compound & space group & case & method & remark & result \\
\hline
CsCl-type AuLu & - & +2% biaxial strain in the (001) plane & r²SCAN & doubtful & E$_{strained}$ − E$_{unstrained}$ 3.954 meV atom⁻¹ \\
NiTe2 & P-3m1 & on the lattice of PdTe2 & WC & - & density of states within about 0.2 eV of the Fermi energy 0.557 states/eV per atom; avg. Fermi velocity v$_F$ 5.197 10⁵ m/s \\